First-principles data

According to LC-ωPBE-D3(BJ)/SMD//B3LYP-D4, aqueous H₂O₂ with NH₃ oxidizing the Ge-Ge bond of the germanium model cluster GeH₂(OH)-GeH₃ (3 further explicit waters, etchant at 1 mol/L, its parts already together, one-step oxidation) (remark: this method missed its lab check) has a Gibbs energy of the reactant complex relative to the separated reactants (25 °C) of 17.9 kJ/mol, a Gibbs energy of the transition state relative to the separated reactants (2 Ge-O bonds form, Ge-Ge breaks, O-O breaks and H transfer, 25 °C) of 139.2 kJ/mol and a Gibbs energy of the product complex relative to the separated reactants (25 °C) of -348.8 kJ/mol. According to rev-vdW-DF2, Ti(CH₃)Cl₃* dissociation to Ti(CH₃)Cl₂* and Cl* on N(CH₃)₂-precovered (3.7 nm⁻²), Si-terminated C54-TiSi₂(111) (1.36 nm² cell) (remark: the barrier may be far too high, as the path may not begin at the reactant's lowest pose; the saddle has no imaginary mode on a rigid slab; the surface itself rearranges; the layer rearranges into a higher form than its reference, and a lower one may exist) has a Ti-Cl distance in the transition state (breaking bond) of 3.49 Å, a net Bader charge on the adsorbate in the transition state of -0.73 e and a zero-point correction to the forward barrier of 0.02 eV. At the r2SCAN on HSE06 geometries level, Sn_La in A-type La₂O₃ (charge -2, spin 1/2, about C1 symmetry, nucleus: La with 7 O at 2.34 to 3.04 Å, 3.67 Å from the atom with the most spin) (remark: this charge is never the stable one) shows a net spin on the atom (in its Voronoi cell) of 0.048 electrons. According to transition-state theory on HSE06-D3(BJ)//r2SCAN+rVV10, the etch step (*Si)3Si(OH) + HCl(g) → (*Si)3SiCl + H2O(g) (HCl replacing OH) on silicon (111) with a full monolayer of OH, one on each top-layer atom (1.15 nm² cell) (remark: r2SCAN+rVV10 missed its lab check on barriers; a higher saddle may lie on the way; the saddle covers only a later part of the step) has a log10 of the rate constant of crossing the barrier in s⁻¹ (from the adsorbed state, 25 °C) of 1.0, a log10 of the rate constant of crossing the barrier in s⁻¹ (from the adsorbed state, 250 °C) of 6.1 and a log10 of the rate constant of crossing the barrier in s⁻¹ (from the adsorbed state, 600 °C) of 8.8. At the harmonic transition-state theory on rev-vdW-DF2 level, the reaction Ni(dmap)2* → Ni(CH3N(CH3)CH2C(CH3)O)(dmap)* + H* on Al/Ni-terminated NiAl(110) precovered with 1.2 dmap per nm² (1.64 nm² cell, dmap: 1-dimethylamino-2-propoxide) (remark: this method missed its lab check on clean surfaces' barriers; the layer has a lower arrangement that the search missed; the search may have missed a lower arrangement of the layer; may be too fast, as any rise to the separated fragments isn't counted) shows a log10 of the forward rate constant in s⁻¹ (200 °C) of 0.5, a log10 of the forward rate constant in s⁻¹ (300 °C) of 2.8 and a log10 of the forward rate constant in s⁻¹ (400 °C) of 4.5. According to r2SCAN with semicore states, an O atom (bonded to 3 In at 2.06 to 2.17 Å) in amorphous InZnO_x (In/Zn = 5/1) (defect-free, quenched sample 4) (remark: such values missed their lab check; a learned potential made the glass) has a quadrupole coupling C_Q of ¹⁷O of 4.21 MHz. According to GGA-PBEsol, polar orthorhombic (Pca21) ZrO2 ((011) film at +2% biaxial strain, lowest unconstrained path found for polarization reversal in 32 formula units) (remark: not checked against measurements) has a switching barrier of 21.9 meV per formula unit. According to r2SCAN+rVV10, wurtzite AlN co-doped with Sr (4.17% of cation sites) and Si (4.17% of cation sites) (stress-free, one quasi-random Al44Sr2Si2N48 cell, uniform polarization reversal through the layered hexagonal structure) (remark: not checked against measurements) has a switching barrier of 287.6 meV per formula unit, an energy of the reversed state relative to the start, with the dopants left in place of 4.4 meV per formula unit and a spontaneous polarization (half the charge switched along c) of 132.9 μC/cm². According to r2SCAN with semicore states, a Ga atom (bonded to 5 O at 1.88 to 1.95 Å) in amorphous InGaO_x (In/Ga = 1/5) (defect-free, quenched sample 4) (remark: such values missed their lab check; a learned potential made the glass) has a quadrupole coupling C_Q of ⁷¹Ga of -7.9 MHz. At the LAK on r2SCAN geometries level, rutile GeO2 (P42/mnm) with Ti on 2.08% of the Ge sites (7.5×10²⁰ cm⁻³) (periodic array of neutral dopants, at the undoped r2SCAN lattice, no spin-orbit coupling) (remark: not checked against measurements; other states lie between the host-like edges) shows a calculated gap between the doped cell's filled and empty bands (at the sampled k-points) of 2.896 eV. At the r2SCAN meta-GGA level, diffusion of zirconium along the Σ5 (310)[001] symmetrical tilt grain boundary in body-centered cubic molybdenum (remark: this method missed its lab check) shows an activation energy including any defect formation (along [1-30]) of 3.75 eV. According to ωB97M(2) with measured sublimation enthalpies, the deposition of W(s) from WF₆(g) and 3/2 N₂H₄(g), releasing 3/2 N₂(g) and 6 HF(g) (remark: the same calculation in ωB97M-V missed its lab check) has a reaction enthalpy at 298 K of 0.80 eV.